* iron nickel antimonide FeNiSb6 (space group C2/m, monoclinic): r²SCAN compression modulus 88 GPa
* scandium hafnium indium nitride ScHfInN (space group P63mc, hexagonal): GGA-PBEsol compression modulus 131 GPa
* HfCu3 intermetallic (space group Fm-3m, cubic): r²SCAN compression modulus 154 GPa
* WSeS (space group P-6m2, hexagonal): r2SCAN+D4 compression modulus 53 GPa
* Li2SnF6 (space group P-31m): r²SCAN compression modulus 66 GPa
* strontium bismuth oxide Sr2Bi2O7 (space group Imma, orthorhombic): r²SCAN compression modulus 117 GPa
* Li4Au2InSn intermetallic (space group I-42d, tetragonal): r²SCAN compression modulus 63 GPa
* barium copper oxide BaCuO2 (space group Cmcm, orthorhombic): r2SCAN+U compression modulus 89 GPa; vs experiment: BaCuO2 (Im-3m): bulk modulus 114 GPa
* AlCsSi7Te12 (space group P1, triclinic): GGA-PBEsol compression modulus 6 GPa
* GaGeSe (space group P-3m1, trigonal): r2SCAN+D4 compression modulus 37 GPa
* In2Sc2Te3Se (space group R-3m, rhombohedral): r²SCAN compression modulus 36 GPa
* monoclinic VTe2 (space group C2/m, monoclinic): r2SCAN+D4 compression modulus 31 GPa
* lithium vanadium sulfide LiVS2 (space group P63/mmc, hexagonal): r2SCAN+rVV10 compression modulus 65 GPa
* Sc2Si2Se (space group P-6m2, hexagonal): r²SCAN compression modulus 97 GPa
* MoVScLuC4 (space group P-6m2, hexagonal): GGA-PBEsol compression modulus 229 GPa
* Nb2B2C (space group R-3m, rhombohedral): r²SCAN compression modulus 303 GPa